Simulation summary

crystal & symmetry & case & theory & remark & result \\
\hline
ordered PbS$_{0.25}$Se$_{0.75}$(0 1 0) & C2/m & film 4.3 angstroms in thickness & HISS & - & E$_{vac}$ − E$_{CBM}$ 3.02 eV \\
Ag2CdI4 & I-42m & (101) surface, 5.7 Å film & r2SCAN meta-GGA & - & ionization potential (IP) 6.31 eV \\
Ti$_2$In$_5$(1 0 0) & P4/mbm & film 5.0 angstroms in thickness & r2SCAN meta-GGA & - & work function 3.94 eV \\
InGaAl4P6 & P3m1 & Zn substituting for In, 1 in 4 & B3PW91 & doubtful: the k-mesh, or the interpolation on it, may be too coarse & calculated widest band gap in the vicinity of the Fermi level 1.624 eV \\
RbScO$_2$ & I-42d & - & HSE06 hybrid DFT & - & calculated widest band gap in the vicinity of the Fermi level 5.050 eV; calculated energy gap between occupied and unoccupied states 5.050 eV \\
VSn$_4$S$_3$Se$_7$ & P3m1 & indium substitutional on tin (site 2 of 4), substituted fraction x = 1/12 & r2SCAN+D3(BJ) & doubtful: the cells may differ in a second way, such as a distortion that only some of them made, so their differences needn't come from the stated change & total magnetic moment per cell 3.251 Bohr magnetons \\
Ti2Pt3Zn & C2/m & - & MACE-MPA-0 (machine-learned potential) & - & mean atomic volume 15.3 A^3/atom \\
Ga$_3$PAs$_2$ & P3m1 & neutral arsenic vacancy (site 1 of 4), 36 atoms/cell & B1WC & doubtful: the step to a band edge, which was taken from another method's bands, may not hold here & calculated energy gap between occupied and unoccupied states 0.000 eV \\